Computed values

compound, space group, case, functional, remark, result
Os2Al3, "I4/mmm, no. 139", "free-standing wire, 0.63 nm across and running along [100],, 7 atoms per repeat, as Al4Os3, 300 K, current along the wire", r2SCAN, "not checked against measurements; magnetic here, unlike the bulk, perhaps spuriously; functionals differ widely on its moments; another spin state competes", "ballistic conductance 2.14 G₀; Sharvin conductance per unit cross section GSh/A 0.539 ×10¹⁵ S/m²; bulk-normalized ballistic conductance per area 1.01; relative conductivity σ/σ_bulk (constant-τ approximation, same τ for both) 0.550; majority-spin fraction of the ballistic conductance 51 %"
GeSe2 in the amorphous state, -, "reaction Ge-Se + H2O → Ge-OH + H-Se of one molecule with one Ge-Se bond, at one 2.36 Å bond picked as typical, with the attacked Ge bonded to 4 Se, and the leaving Se to 2 Ge at an angle of 95° to the bond", rev-vdW-DF2 on r2SCAN+rVV10 geometries, the same calculation in r2SCAN+rVV10 missed its lab check on reaction energies; a learned potential made the glass; other bonds change too, "ΔrE relative to the infinitely separated molecule and glass, negative if exoergic 0.31 eV"
diamond cubic elemental silicon, -, "pair made of substitutional zinc and cobalt at an interstitial site, net spin 1 μB at charge 0 and 2 μB at charge -1", DD-r2SCAN, the spin is unsure; such values missed their lab check, "Eem^vert (e⁻ capture, initial q = 0) 0.67 eV; vertical optical ionization energy, electron to the conduction band, initial charge state -1 0.87 eV; vertical emission energy for radiative hole capture at charge state -1 0.28 eV; vertical optical ionization energy, hole to the valence band, initial charge state 0 0.48 eV"
elemental tantalum, "Im-3m, no. 229", "randomly distributed Hf_Ta substitutional defects, 12.0 per 100 lattice sites, atoms at rest, averaged over directions", r2SCAN + Kubo-Greenwood on PBEsol geometries, -, electrical resistivity in the T → 0 limit 11.5 μΩ·cm; residual resistivity per unit defect concentration 0.96 μΩ cm per % of sites
TiSi2O6 in the amorphous state, -, "one N2 molecule, at one cell's lowest site, centred 2.55 Å from the nearest atom of the undisturbed glass, closest contact N to Ti 2.40 Å, at rest", r2SCAN+rVV10, a learned potential made the glass, net Bader charge on the molecule -0.01 e; molecular bond length 1.111 angstrom; Δr_max of the host atoms 0.21 angstrom; deformation energy of the glass 0.14 eV
transition-state structure for S diffusing into ScSi(010) (Sc termination), -, "axes c < a < b, 1.7 S atoms/nm², between its most stable site on the surface and that up to 2.15 Å deep", rev-vdW-DF2, "run without spin, though it may be magnetic; a whole plane shifted sideways, so it may depend on the slab's size; the saddle leads to a state with a displaced host atom", maximum host-atom displacement 1.12 angstrom; elastic energy of the host crystal 3.26 eV
gaseous SiMe3Cl, -, name: chlorotrimethylsilane, G0W0@ωB97X-D3(BJ)//ωB97X-D3(BJ), -, "ionization energy of occupied level 1, counted from the highest, degenerate levels grouped 10.9 eV; ionization energy of occupied level 2, counted from the highest, degenerate levels grouped 12.2 eV; ionization energy of occupied level 3, counted from the highest, degenerate levels grouped 12.5 eV; ionization energy of occupied level 4, counted from the highest, degenerate levels grouped 13.9 eV; ionization energy of occupied level 5, counted from the highest, degenerate levels grouped 14.3 eV; ionization energy of occupied level 6, counted from the highest, degenerate levels grouped 14.8 eV"
clean (110)-oriented GaAs surface, -, "surface As atom (bonded to 3 Ga, and to Ti of the adsorbate; 0.2 Å below the adsorbate-free surface's top heavy atom) beside the adsorbed product of the step Ti(NMe2)4 → Ti(NMe2)3* + NMe2*, coverage 0.74 per nm²", r2SCAN ΔSCF on r2SCAN+rVV10 geometries, "its lab check passed, but had no case like this; the product may have lower forms", As 3d5/2 BE shift from the substrate signal 0.02 eV; initial-state part of BE(As 3d5/2) − BE(substrate As 3d5/2) -0.09 eV; final-state contribution to the As 3d5/2 core-level shift relative to the substrate peak 0.11 eV
bilayer of GaSe-type GaInS2 (S-Ga-In-S from the bottom) on SnS2 in AbC AccA stacking, -, "sites lettered from the bottom, anions in capitals, strained to a common lattice", LDA, not checked against measurements, vertical separation between the closest atomic planes of neighboring layers 2.895 angstrom; dipole potential step (upper vacuum relative to lower vacuum) -308.4 mV; rigid-layer shear mode frequency 18.4 cm-1; layer-breathing mode (LBM) frequency for rigid layers 31.9 cm-1
zirconium(IV) carbide, "Fm-3m, no. 225", diffusion of interstitial osmium, r2SCAN, -, Bader charge on Os at the saddle point 0.20 e; local magnetic moment on Os in the transition state 0 μB; V_rel (saddle point) 25.0 Å³; minimum Os-C distance at the transition state 1.93 angstrom; minimum Os-Zr distance at the transition state 2.24 angstrom
N2(a) → 2 N(a) step on a NiAl(100) slab with Al termination, -, -, rev-vdW-DF2, not checked against measurements, "reaction energy relative to isolated adsorbed species, without coadsorbate interactions -2.02 eV"
"near-interface Si dangling bond (back bonds: 2 Si, 1 O) in HfO2 on Si(001)", -, "0.4 Å into the Si from interface 1, the upper (001) face of Si against HfO2, total charge 0, reaction: Si-H + H2O → Si-OH + H2", RPBE, one path at one site in one model; the reactants have a lower arrangement; the start differs between HSE06 and r2SCAN; not checked against measurements, initial state (IS) energy with the noninteracting neutral passivated defect and H2O gas molecule as the reference 1.01 eV
hydroxylated m-HfO2(001) surface with 7.6 nm⁻² of bridging OH, -, "reaction O-H* + O-Mg(C5H5)* → (O)2Mg* + CpH (later ligand exchange; following O-H* + MgCp2 → O-Mg(C5H5)* + CpH; the grafted Mg is bonded to two O and one OH of the surface), 1.06 nm² cell", r2SCAN+rVV10, not checked against measurements, reaction energy to the separated products 2.50 eV; best-site reaction energy to the separated products 1.65 eV; reaction energy with the products still adsorbed 1.18 eV; ΔE_des (gaseous product) 1.32 eV
a-SiO2/a-InGaZnO4 stack, -, added S atom (bonded to 3 In at 2.47 to 2.58 Å and 1 Zn at 2.56 Å; 1.5 Å into the amorphous InGaZnO4 from the interface) at an O vacancy with added S (charge 0; 1.5 Å into the amorphous InGaZnO4 from the interface) in a stack, HSE06, one small model of the interface, ground-state S partial charge from intrinsic atomic orbitals -0.45 e
the reaction SiH3I* → SiH3* + I* on Ni/Si-terminated NiSi(010) (axes b < a < c), -, -, harmonic transition-state theory on optB88-vdW//rev-vdW-DF2, the same calculation in rev-vdW-DF2 missed its lab check on barriers; it probably has a faster way to split, log10 of the forward rate coefficient in s⁻¹ at 200 °C 12.3; log10 of the forward rate coefficient in s⁻¹ at 300 °C 12.4; log10 of the forward rate coefficient in s⁻¹ at 400 °C 12.4; log10 of the reactive sticking coefficient at 300 °C 0.0
HfSiO4, I41/amd, "N on O's site next to Y on Hf's site, charge 0, spin 1, about Cs symmetry, nucleus: O with 1 Si at 1.63 Å and 2 Hf at 2.13 to 2.29 Å, 2.59 Å from the atom with the most spin, mean of 2 alike", HSE06, -, smallest-magnitude principal value of the ¹⁷O hyperfine tensor -2.77 MHz; ¹⁷O A-tensor eigenvalue of intermediate magnitude -2.91 MHz; ¹⁷O HFC principal value Aii (greatest in magnitude) -20.7 MHz; core contribution to the ¹⁷O Fermi contact term 4.68 MHz
monoclinic zirconium(IV) oxide, "P21/c, no. 14", "pair made of a substitutional gallium impurity at the zirconium site and a substitutional scandium impurity at the zirconium site, charge -1, spin 1/2, about C1 symmetry, nucleus: Sc with 7 O at 2.06 to 2.29 Å, part of the defect, 2.29 Å from the atom with the most spin", r2SCAN on HSE06 geometries, "not checked against measurements; this charge is never the stable one; the sign means little, as η is near 1", nuclear quadrupole coupling constant of ⁴⁵Sc -12.5 MHz
"antipolar ZrO2 (Pbca, No. 61) with 1.56% C occupancy of the anion positions and 1.56% of the O positions unoccupied to compensate", -, "stress-free, Zr32CO62 cell", HSE06 on r2SCAN+rVV10 geometries, not checked against measurements, calculated band gap Eg (counting any defect levels) 3.31 eV
amorphous SiO2 with 4.1 OH per nm², -, "loss peak (mostly the O-H stretch of OH bonded to Si) in the infrared difference spectrum (after less before, reacting groups only, field normal to the surface, 20 cm-1 line width) of the step O-H* + O-Ru(C5H5)* → (O)2Ru* + CpH (earlier: RuCp2 binds at O-H and loses Cp as CpH), 1.5 nm² cell", r2SCAN+rVV10, "such values missed their lab check in r2SCAN+rVV10; one small patch, and a learned potential made the glass; the product may have lower forms", harmonic vibrational frequency 3845 cm-1
reaction Ir(C2H4)(Cp)* → Ir(C2H4)* + (Cp)* on Ir(100), -, -, harmonic transition-state theory on optB88-vdW//rev-vdW-DF2, "the same calculation in rev-vdW-DF2 missed its lab check on barriers; an adsorbate's ring lies on the surface, and has nearly left its metal", log10 of the forward rate coefficient in s⁻¹ at 200 °C 6.4; log10 of the forward rate coefficient in s⁻¹ at 300 °C 7.5; log10 of the forward rate coefficient in s⁻¹ at 400 °C 8.3
3C-SiC, F-43m, "Mn on Si's site, 3C polytype, charge -1, spin 2, about Cs symmetry, nucleus: Si with 4 C at 1.82 to 1.89 Å, 3.11 Å from the atom with the most spin, mean of 2 alike", HSE06, the isotropic part lacks core polarization, ²⁹Si HFC Axx (principal value of smallest magnitude) -5.57 MHz; middle principal silicon-29 HFC value by magnitude -5.90 MHz; largest-magnitude principal component of A(²⁹Si) -7.14 MHz
reaction Co(iPr-dad)2(g) + 2 SiH4(g) → CoSi2(s) + 4 CH3CCH(g) + 4 HCN(g) + 10 H2(g), -, "iPr-dad: 1,4-diisopropyl-1,4-diazabutadiene", r2SCAN+rVV10//rev-vdW-DF2, "this method missed its lab check, putting depositions too far uphill", "ΔE_elec of reaction 16.10 eV; thermodynamic driving force as ΔG of reaction at 200 °C, each gas at 1 bar 3.54 eV; thermodynamic driving force as ΔG of reaction at 300 °C, each gas at 1 bar 1.37 eV; thermodynamic driving force as ΔG of reaction at 400 °C, each gas at 1 bar -0.83 eV"
amorphous In-Ga oxide (In:Ga = 1:2), -, "Ga atom (bonded to 5 O at 1.87 to 1.98 Å) (the higher in coupling of 2 such), defect-free, quenched sample 7", r2SCAN with semicore states, such values missed their lab check; a learned potential made the glass, gallium-71 quadrupolar coupling C_Q 13.5 MHz
amorphous GaZnO_x (Ga/Zn = 1/5), -, "O atom (bonded to 4 Zn at 1.93 to 2.15 Å) (the higher in coupling of 2 such), defect-free, quenched sample 5", LAK on r2SCAN geometries, such values missed their lab check; a learned potential made the glass, ¹⁷O quadrupole coupling C_Q (eQV_zz/h) -2.75 MHz